Calculated properties

cubic LiZrIrSn (space group F-43m) was studied in GGA-PBEsol, where its average electron effective mass equals 0.53 m₀.

monoclinic Ca4PNBr2 (space group P2/m) was studied in GGA-PBEsol, where its atomic volume equals 23.0 Å3/atom.

Within r2SCAN+D3(BJ)-ATM, Ba3Hf2O7 (space group I4/mmm) (+1.5% biaxial strain in the (100) plane) is found to have an atomic volume of 16.1 Å3/atom.

Within r²SCAN, cubic HfFe5 (space group F-43m) (uniaxial strain ε = +3.6% along [110]) (remark: without LO-TO splitting) is found to have an ω_max(Γ) of 398 1/cm.